Computed values

formula & symmetry & system & functional & remark & result \\
\hline
Si & Fd$\bar{3}$m, cubic & N_i at the Lomer dislocation, Burgers vector 1/2⟨110⟩, line along ⟨110⟩, glide plane (001), core structure: 5/7 ring, one defect per 15.4 Å of line & HSE06 on r2SCAN geometries & the same calculation in r2SCAN missed its lab check; the crystal between the cell's cores is strongly sheared & defect–dislocation interaction energy, attraction counted as positive, Fermi energy 0.23 eV above the valence band edge 1.79 eV; defect–dislocation interaction energy, attraction counted as positive, Fermi energy 0.93 eV above the valence band edge 2.09 eV \\
GaN & P6$_{3}$mc, hexagonal & Cu_i at the core of the mixed threading dislocation with b = 1/3⟨11-23⟩, Burgers vector b = 1/3⟨11-23⟩, ξ ∥ [0001], glide plane (1$\bar{1}$00), most stable core structure found, defect spacing of 10.4 Å along the dislocation line & r²SCAN & this method missed its lab check in Si; the core shifts or is rebuilt, so it depends on the defects' spacing; may not be converged with the cell's size; the clean core glided as it trapped holes & defect–dislocation interaction energy, attraction counted as positive, Fermi energy 0.5 eV above the valence band edge 3.79 eV; defect–dislocation interaction energy, attraction counted as positive, Fermi energy 1.99 eV above the valence band edge 4.89 eV \\
GaAs & F$\bar{4}$3m, cubic & S substituting for As at the Ga core of the full 60° dislocation, Burgers vector 1/2⟨110⟩, line along ⟨110⟩, glide plane (111), core structure: glide set, with a 5/7 ring and a single period, one defect per 16.0 Å of line & HSE06 on r2SCAN geometries & the same calculation in r2SCAN missed its lab check in Si; includes the potential of a charged line, which depends on the cell & defect–dislocation interaction energy, attraction counted as positive, Fermi energy 0.17 eV above the valence band edge 0.38 eV; defect–dislocation interaction energy, attraction counted as positive, Fermi energy 1.08 eV above the valence band edge 0.96 eV \\
SiC & P6$_{3}$mc, hexagonal & Si-site Ni impurity at the basal 90° Shockley partial dislocation with C core, 4H polytype, Burgers vector 1/3⟨1-100⟩, line along ⟨11-20⟩, glide plane (0001), core structure: glide set, with the double-period reconstruction, one defect per 12.3 Å of line & r²SCAN & this method missed its lab check in Si & segregation energy to the dislocation for charge state -1, sign chosen so that positive means attraction 1.16 eV; segregation energy to the dislocation for charge state 0, sign chosen so that positive means attraction 1.41 eV; segregation energy to the dislocation for charge state -2, sign chosen so that positive means attraction 1.03 eV \\
W & Im$\bar{3}$m, cubic & Ga_W at the 1/2⟨111⟩ edge dislocation, dislocation with b = 1/2⟨111⟩ lying along ⟨112⟩ in the (110) slip plane, defect–image distance 7.7 Å along the line & r2SCAN on PBEsol geometries & this method missed its lab check & defect–dislocation interaction energy, with attraction counted as positive 1.16 eV \\